DFT results

Pd₃Au₃Ag intermetallic (P6₃/m, hexagonal) / EAM (force field) / lowest optical phonon at the zone centre (negative if imaginary) 61.67 cm⁻¹
potassium lead tin selenide K₂PbSn₂Se₄ (C2/m, monoclinic), Sb at the Sn position, 1 in every 12 substituted / DFT-r2SCAN (remark: doubtful) / substitution energy 1.16 eV
Cs₂GeAs₂ (Ibam, orthorhombic) / DD-PBE0 / calculated widest gap near the Fermi level 1.843 eV / calculated gap between filled and empty levels 1.843 eV
magnesium vanadium aluminum carbide MgV₄AlC₂ (P6̄m2, hexagonal) / LAK / density of states within about 0.4 eV of the Fermi level 0.607 states/eV per atom
Al₈C₃N₄ (R3̄m, rhombohedral), Se at the C position (4-fold site), 1 in every 12 substituted / DFT-r2SCAN / lattice constant a 3.244 Å / lattice constant c 55.39 Å / mean distance from the doped site to its 4 nearest neighbours 2.265 Å / change in volume per atom 1.985 %
Ca₄Pt₃ intermetallic (R3̄m, rhombohedral), neutral missing Pt atom (site 2 of 2), periodic cell with 28 atoms / DFT-HSE06 / density of states within about 0.4 eV of the Fermi level 0.342 states/eV per atom
K₅H₄F(100) slab (Immm, orthorhombic), d_slab = 3.9 Å / HISS / ionization energy 4.50 eV
antifluorite Mg₂Ge (Fm3̄m, cubic), S at the Ge position, S doping level: 12.5% / DFT-PBEsol (remark: doubtful: the moment doesn't fit the electron count, so bands are partly filled on this k-mesh) / net spin moment of the cell 0.741 μB / largest spin moment on one atom 0.018 μB
ZrSnS₂Se₂ (Cm, monoclinic), sheet, 1L / DFT-r2SCAN (remark: doubtful) / electron affinity 6.25 eV
TiMnFeAl intermetallic (F4̄3m, cubic) / GAM (remark: doubtful: it includes the strain energy of another functional's geometry) / formation energy -0.18 eV/atom
iridium nickel selenide IrNiSe₄ (C2/m, monoclinic), sheet, 2 layers thick / HSE06+D3(BJ) / calculated band gap 0.00 eV
LaPtBi (P63mc), (11-20) surface, 4.7 Å film / DFT-HSE06 / calculated band gap 0.66 eV